First-principles data

At the hybrid DFT (HSE06) level, a fluorine dopant on a nitrogen site in wurtzite GaN (remark: a further charge may be stable) shows a highest stable charge of 2 e and a lowest stable charge of 0.00 e. According to r2SCAN+rVV10 with HSE06 band edges, Hf on In's site in zinc-blende InSb (F-43m) (remark: this method missed its lab check) has a highest stable charge of 1 e and a lowest stable charge of 0.00 e. According to hybrid DFT (HSE06), a cobalt dopant on a zinc site in rhombohedral ZnInGaO4 (No. 160) (remark: a charge may not be stable; this method missed its lab check) has a highest stable charge of 2 e. At the hybrid DFT (HSE06) level, Pd on Ti's site in rutile TiO2 (P42/mnm) (remark: a further charge may be stable) shows a highest stable charge of 0.00 e. According to r2SCAN with HSE06 band edges, an interstitial phosphorus atom in beta-Si3N4 (No. 176) (remark: a lower state may be missing; a further charge may be stable) has a highest stable charge of 2 e and a lowest stable charge of -3 e. At the r2SCAN with HSE06 band edges level, an interstitial palladium atom in 3C-SiC (remark: a lower state may be missing; a further charge may be stable) shows a highest stable charge of 2 e and a lowest stable charge of 0.00 e. According to dielectric-dependent range-separated hybrid r2SCAN, Sn-for-P substitution in suspended monolayer black phosphorus (remark: a charge is only barely stable) has a highest stable charge of 1 e and a lowest stable charge of -1 e. At the hybrid DFT (HSE06) level, an interstitial silicon atom in α-GeTe (No. 160) (remark: a lower state may be missing; a charge may not be stable; a further charge may be stable; this method missed its lab check) shows a highest stable charge of 2 e and a lowest stable charge of -2 e. According to DD-RSH-CAM, a phosphorus dopant on a sulfur site in 2H-MoS2 (remark: this method missed its lab check) has a highest stable charge of 0.00 e and a lowest stable charge of -1 e. At the dielectric-dependent range-separated hybrid r2SCAN level, freestanding 1T-PtS2 monolayer with one Ni adatom shows a highest stable charge of 1 e and a lowest stable charge of -1 e. At the r2SCAN+rVV10 with HSE06 band edges level, an interstitial tantalum atom in 2H-WSe2 (No. 194) (remark: a lower state may be missing; a charge may not be stable; a further charge may be stable) shows a highest stable charge of 3 e and a lowest stable charge of -2 e. At the DD-RSH-CAM level, an interstitial zinc atom in monoclinic B4C (No. 8) (remark: a lower state may be missing; this method missed its lab check) shows a highest stable charge of 2 e and a lowest stable charge of -2 e. According to DD-RSH-CAM, an interstitial copper atom in orthorhombic Ta3N5 (remark: a lower state may be missing; a further charge may be stable; this method missed its lab check) has a highest stable charge of 2 e and a lowest stable charge of 0.00 e. According to hybrid DFT (HSE06), a nickel dopant on a zinc site in zinc-blende ZnTe (remark: this method missed its lab check) has a highest stable charge of 0.00 e and a lowest stable charge of -1 e. At the r2SCAN with HSE06 band edges level, an arsenic dopant on a zinc site in orthorhombic MgZnO2 (No. 26) (alloy with ordered site occupancies) (remark: a further charge may be stable) shows a highest stable charge of 3 e and a lowest stable charge of 1 e. At the r2SCAN with HSE06 band edges level, a lanthanum dopant on a zirconium site in monoclinic HfZrO4 (No. 4) (alloy with ordered site occupancies) (remark: this method missed its lab check) shows a highest stable charge of 1 e and a lowest stable charge of -1 e. At the DD-RSH-CAM level, a lithium dopant on a zirconium site in tetragonal ZrO2 (No. 137) (remark: a further charge may be stable) shows a highest stable charge of 2 e and a lowest stable charge of -3 e. At the hybrid DFT (HSE06) level, an interstitial zinc atom in zinc-blende InAs (remark: a lower state may be missing; this method missed its lab check) shows a highest stable charge of 2 e and a lowest stable charge of 0.00 e. According to r2SCAN+rVV10 with HSE06 band edges, interstitial N in alpha-SnO (P4/nmm) (remark: a further charge may be stable; a lower state may be missing; this method missed its lab check) has a highest stable charge of 0.00 e and a lowest stable charge of -1 e. According to hybrid DFT (HSE06), interstitial Mo in zinc-blende InP (F-43m) (remark: a lower state may be missing; a charge may not be stable; a further charge may be stable; this method missed its lab check) has a highest stable charge of 3 e. According to r2SCAN with HSE06 band edges, an arsenic dopant on a fluorine site in α-AlF3 (No. 167) (remark: a further charge may be stable) has a highest stable charge of 4 e and a lowest stable charge of -2 e. According to hybrid DFT (HSE06), interstitial Ru in cubic BAs (F-43m) (remark: a lower state may be missing; this method missed its lab check) has a highest stable charge of 1 e and a lowest stable charge of -1 e. At the r2SCAN with HSE06 band edges level, an erbium dopant on a silicon site in zinc-blende GeSi (remark: this method missed its lab check) shows a highest stable charge of 1 e and a lowest stable charge of -1 e. According to r2SCAN with HSE06 band edges, an interstitial carbon atom in monoclinic ScAl7N8 (No. 8) (alloy with ordered site occupancies) (remark: a lower state may be missing) has a highest stable charge of 4 e and a lowest stable charge of -2 e. At the hybrid DFT (HSE06) level, an antimony dopant on a sulfur site in zinc-blende ZnS (No. 216) (remark: a charge may not be stable; not checked against measurements) shows a highest stable charge of 3 e. According to hybrid DFT (HSE06), an interstitial hydrogen atom in monoclinic GaAl7N8 (No. 8) (alloy with ordered site occupancies) (remark: a lower state may be missing) has a highest stable charge of 1 e and a lowest stable charge of -1 e. At the r2SCAN with HSE06 band edges level, interstitial Mg in CaF2 (Fm-3m) (remark: a lower state may be missing; the carriers may be the host's own; a further charge may be stable) shows a highest stable charge of 2 e. At the r2SCAN with HSE06 band edges level, an interstitial carbon atom in 2H-AlN (remark: a lower state may be missing) shows a highest stable charge of 4 e and a lowest stable charge of -2 e. According to DD-RSH-CAM, C on Ta's site in ferroelectric LiTaO3 (R3c) (remark: this method missed its lab check) has a highest stable charge of 3 e and a lowest stable charge of -1 e. At the dielectric-dependent range-separated hybrid r2SCAN level, Al-for-W substitution in a freestanding 2H-phase WS2 monolayer shows a highest stable charge of 1 e and a lowest stable charge of -2 e. At the DD-RSH-CAM level, a zirconium dopant on a silicon site in sinoite (Si2ON2) shows a highest stable charge of 1 e. At the hybrid DFT (HSE06) level, interstitial Ti in zinc-blende GaSb (F-43m) (remark: a lower state may be missing; a charge may not be stable; a further charge may be stable; this method missed its lab check) shows a highest stable charge of 2 e.